Calculated properties

When the AgCdAlTe3 (51-2) surface (space group Cm, #8) is calculated with r2SCAN, the surface energy is 0.30 J/m^2.
We ran r2SCAN+rVV10 on Cmcm CrB(010) on R-3m Bi(01-12) and found that its ideal work of separation is 2.42 J/m^2, its shortest distance across the interface is 2.72 Å and its V_CPD is 0.102 eV.
We ran r2SCAN+rVV10 with HSE06 band edges on a K3P(10-10)/Ta3N5(110) junction and found that its valence band discontinuity ΔEv (positive if higher in K3P) is 1.45 eV and its conduction band discontinuity ΔEc (positive if higher in K3P) is 0.0911 eV.
We ran r2SCAN+rVV10 with HSE06 band edges on a cubic GaN(100)/RbCaF3(100) junction, coincidence cell 2 and found that its valence band discontinuity ΔEv (positive if higher in GaN) is 5.29 eV and its conduction band discontinuity ΔEc (positive if higher in GaN) is -0.422 eV.
We ran r2SCAN+rVV10 with HSE06 band edges on a KCl(110)/SnO2(110) junction, coincidence cell 3 and found that its valence band discontinuity ΔEv (positive if higher in KCl) is 0.0390 eV and its conduction band discontinuity ΔEc (positive if higher in KCl) is 3.78 eV.
We ran r2SCAN+rVV10 with HSE06 band edges on a vertical BiOBr/ZrSeS heterostructure of monolayers and found that its conduction band discontinuity ΔEc (positive if higher in BiOBr) is 0.0478 eV.
When In0.875Al0.125As/In0.875Al0.125P on AlAs0.25Sb0.75(110) is calculated with HSE06 + SOC, the conduction band discontinuity ΔEc (positive if higher in In0.875Al0.125P) is 0.231 eV, the valence band discontinuity ΔEv (positive if higher in In0.875Al0.125As) is 0.280 eV, the calculated Eg(In0.875Al0.125As) is 0.554 eV and the calculated Eg(In0.875Al0.125P) is 1.06 eV.
We ran r2SCAN+rVV10 on Ba2BiSbO6(0001) on top of HfS2(0001) and found that its ideal work of separation is 0.305 J/m^2, its shortest distance across the interface is 3.23 Å and its interfacial dipole is -1.12 eV.
We ran r2SCAN+rVV10 on CaTiO3(010) on top of Cu2ZnSnS4(100) and found that its ideal work of separation is 0.707 J/m^2, its shortest distance across the interface is 1.69 Å and its interfacial dipole is -2.79 eV.
When a BeTe(111)A/InSe(0001) (P63/mmc) junction, coincidence cell 2 is calculated with r2SCAN+rVV10 with HSE06 band edges, the valence band discontinuity ΔEv (positive if higher in BeTe) is 1.31 eV and the conduction band discontinuity ΔEc (positive if higher in BeTe) is 2.57 eV.
We ran r2SCAN+rVV10 on Nb(100) on top of ZnGa2S4(100) (remark: this method failed a lab check: work of separation) and found that its ideal work of separation is 2.89 J/m^2.
We ran r2SCAN+rVV10 on Ru(0001) on top of BaS(100) and found that its shortest distance across the interface is 2.46 Å and its interfacial dipole is 3.05 eV.
When CuGaS2(110) on top of CdTe(110) is calculated with r2SCAN+rVV10, the ideal work of separation is 0.298 J/m^2, the shortest distance across the interface is 2.59 Å and the interfacial dipole is 0.357 eV.
We ran r2SCAN+rVV10 with HSE06 band edges on a RuP2(101)/hexagonal CuAlO2(10-10) junction, coincidence cell 2 and found that its valence band discontinuity ΔEv (positive if higher in RuP2) is 1.33 eV and its conduction band discontinuity ΔEc (positive if higher in RuP2) is -1.13 eV.
We ran r2SCAN+rVV10 on Mg(0001) on top of RbLuO2(10-14) (remark: this method failed a lab check: work of separation) and found that its ideal work of separation is 0.583 J/m^2.
We ran r2SCAN+rVV10 with HSE06 band edges on 1L-ZrSe3 in contact with Tl(0001) (remark: the sheet didn't stay whole; this method failed a lab check: a barrier's change between two contacts, against spectra) and found that its n-type barrier height is 0.442 eV and its p-type barrier height is 0.782 eV.
When Ga2Se3(010) on top of Ho2O3(110) is calculated with r2SCAN+rVV10, the ideal work of separation is 1.46 J/m^2, the shortest distance across the interface is 1.86 Å and the interfacial dipole is 2.46 eV.
When a Cs2TeCl6(110)/InP(110) junction is calculated with r2SCAN+rVV10 with HSE06 band edges, the valence band discontinuity ΔEv (positive if higher in Cs2TeCl6) is -2.30 eV and the conduction band discontinuity ΔEc (positive if higher in Cs2TeCl6) is -0.491 eV.
When monoclinic MoO2(10-1) on top of ferroelectric orthorhombic HfO2(210) is calculated with r2SCAN+rVV10 (remark: this method failed a lab check: work of separation), the ideal work of separation is 2.21 J/m^2.
When a La4Ti3O12(10-14)/SrTiO3(100) junction is calculated with r2SCAN+rVV10 with HSE06 band edges, the valence band discontinuity ΔEv (positive if higher in La4Ti3O12) is -0.0534 eV and the conduction band discontinuity ΔEc (positive if higher in La4Ti3O12) is 1.11 eV.
We ran r2SCAN+rVV10 with HSE06 band edges on Pa-3 FeS2(100) on P4/nmm SmSF(001) (remark: 4f levels left out) and found that its valence band discontinuity ΔEv (positive if higher in FeS2) is 0.826 eV and its conduction band discontinuity ΔEc (positive if higher in FeS2) is 1.03 eV.
When HfS3(001) on top of PtO2(010) is calculated with r2SCAN+rVV10, the ideal work of separation is 0.293 J/m^2, the shortest distance across the interface is 2.92 Å and the interfacial dipole is -0.959 eV.
When the Hf3Pb/ZrO2 interface is calculated with r2SCAN with HSE06 band edges (remark: a learned potential made the glass; doubtful), the p-type barrier height is 4.18 eV.
When Pnma MoGe2(001) on P63/mmc Ru(0001), fit 2 is calculated with r2SCAN+rVV10, the ideal work of separation is 4.13 J/m^2, the shortest distance across the interface is 2.44 Å and the V_CPD is -0.845 eV.